* Ni3IrS8 (P-3m1, No. 164): r2SCAN crystallographic density Dx 5.23 g/cm3, signed distance to the hull of all other phases (positive above) 108 meV atom⁻¹, cohesive energy 4.07 eV per atom, DOS at the Fermi level 0.32 per eV per atom